DFT results

DD-RSH-CAM with spin-orbit coupling predicts that KSn2I4Br [I4/mcm] has a theoretical DD-RSH-CAM minimum direct gap minus fundamental gap of 0.04 eV.
DD-RSH-CAM with spin-orbit coupling predicts that MgAg2SiSe4 [I-4, tetragonal] has a theoretical DD-RSH-CAM minimum direct gap minus fundamental gap of 0.05 eV.
DD-RSH-CAM predicts that wurtzite AlP [P63mc, hexagonal] has a theoretical DD-RSH-CAM minimum direct gap minus fundamental gap of 0.53 eV.
DD-RSH-CAM with spin-orbit coupling gives Na2Ge2Se5 [Pna21, orthorhombic] a theoretical DD-RSH-CAM minimum direct gap minus fundamental gap of 0.00 eV.
DD-RSH-CAM with spin-orbit coupling gives Tl3AsSe3 [R3m, rhombohedral] a theoretical DD-RSH-CAM minimum direct gap minus fundamental gap of 0.00 eV.
DD-RSH-CAM with spin-orbit coupling predicts that GaHgF5 [C2/c, monoclinic] has a theoretical DD-RSH-CAM minimum direct gap minus fundamental gap of 0.02 eV.
DD-RSH-CAM with spin-orbit coupling gives MgCs4S3 [P-1, triclinic] a theoretical DD-RSH-CAM minimum direct gap minus fundamental gap of 0.04 eV.
DD-RSH-CAM with spin-orbit coupling predicts that HgRbI3 [P4/mmm, tetragonal] has a theoretical DD-RSH-CAM minimum direct gap minus fundamental gap of 0.51 eV.
DD-RSH-CAM with spin-orbit coupling predicts that HgRbBr3 [P4/mmm, tetragonal] has a theoretical DD-RSH-CAM minimum direct gap minus fundamental gap of 0.85 eV.
DD-RSH-CAM with spin-orbit coupling predicts that fergusonite NbLuO4 has a theoretical DD-RSH-CAM minimum direct gap minus fundamental gap of 0.11 eV.
DD-RSH-CAM with spin-orbit coupling gives zircon ThGeO4 a theoretical DD-RSH-CAM minimum direct gap minus fundamental gap of 0.03 eV.
DD-RSH-CAM with spin-orbit coupling gives Bi5La3O8I4Cl4 [Cmm2, orthorhombic] a theoretical DD-RSH-CAM minimum direct gap minus fundamental gap of 0.02 eV.
DD-RSH-CAM with spin-orbit coupling gives ordered Ba0.5Ca0.5H2 [P21/c, monoclinic] a theoretical DD-RSH-CAM minimum direct gap minus fundamental gap of 0.17 eV.
DD-RSH-CAM with spin-orbit coupling predicts that La2MgSnO6 [P21/c] has a theoretical DD-RSH-CAM minimum direct gap minus fundamental gap of 0.21 eV.
DD-RSH-CAM with spin-orbit coupling predicts that Nb2Tl3K8O6F9 [I4/mmm, tetragonal] has a theoretical DD-RSH-CAM minimum direct gap minus fundamental gap of 1.26 eV.
DD-RSH-CAM gives AlSc3O6 [R-3, rhombohedral] a theoretical DD-RSH-CAM minimum direct gap minus fundamental gap of 0.04 eV.